Q: What does rev-vdW-DF2//r²SCAN+rVV10 give for the etch step F2(g) → F (on a further Si) + F (on the site's neighbour Si), with the surface's Si-Si parted (the first reaction of F2 near the Si-Si chain bond of (*Si)(*SiF)2SiF) on Si(110) with a single fluorine atom chemisorbed on each first-layer silicon atom (1.25 nm² cell) (remark: r2SCAN+rVV10 missed its lab check on barriers; a lower path may exist; another bond may react more easily)?
A: The activation energy from the adsorbed state is 0.09 eV, the ΔE‡ measured from the separated reactants is -0.01 eV, the reverse activation energy is 6.48 eV and the overall activation energy (maximum energy increase from any state to any subsequent state) is 0.09 eV.

Task: estimate the HSE06-D3(BJ)//r²SCAN+rVV10 result for the reaction O-Sb(OEt)2* + H → O-Sb(OEt)(OCHMe)* + H2 (hydrogen abstraction by a radical; following O-H* + Sb(OEt)3 → O-Sb(OEt)2* + EtOH; the grafted Sb is bonded to one O of the surface) on α-cristobalite SiO$_2$(101) surface with a single-silanol density of 4.9 nm⁻² (1.63 nm² cell) (remark: not checked against measurements).
Answer: activation energy from the adsorbed state 0.07 eV, apparent barrier referenced to separated reactants 0.11 eV, E$_a$,rev (from adsorbed products) 0.49 eV and max(E$_j$ − E$_i$) over all states i and later states j of the reaction path, including the desorbed state 0.11 eV